Simulation summary

1. PdPtS2Te2 [No. 6]: PBE+D3(BJ) DOS near E_F (about ±0.4 eV) 0.349 states/eV per atom
2. CoFe2MnNi2Pd2 [No. 47], m/n superlattice, m = 1, n = 1: DFT (LDA) DOS near E_F (about ±0.4 eV) 1.115 states/eV per atom, spin polarisation near the Fermi level -13.57 %, largest local spin magnetic moment μ_spin 2.712 μ_B
3. vanadium nickel silicide (V6NiSi) [No. 200], m/n superlattice, m = 1, n = 1: DFT-PBEsol (remark: doubtful) DOS near E_F (about ±0.4 eV) 1.327 states/eV per atom, spin polarisation near the Fermi level 3.09 %
4. Ag5CuInSn intermetallic [No. 6], m/n superlattice, m = 2, n = 2: DFT (LDA) DOS near E_F (about ±0.4 eV) 0.287 states/eV per atom
5. titanium aluminum gallium carbide (Ti4AlGaC2) [No. 164], m/n superlattice, m = 2, n = 2: DFT-PBEsol DOS near E_F (about ±0.4 eV) 0.387 states/eV per atom
6. Li2Ag3Au3 intermetallic [No. 187], m/n superlattice, m = 1, n = 1: DFT-PBEsol DOS near E_F (about ±0.4 eV) 0.264 states/eV per atom
7. C2GePb4Si [No. 6], m/n superlattice, m = 1, n = 1: DFT-PBE DOS near E_F (about ±0.4 eV) 0.248 states/eV per atom
8. RuIrCo [P3m1]: DFT-PBEsol DOS near E_F (about ±0.4 eV) 1.211 states/eV per atom, spin polarisation near the Fermi level -7.01 %, largest local spin magnetic moment μ_spin 1.198 μ_B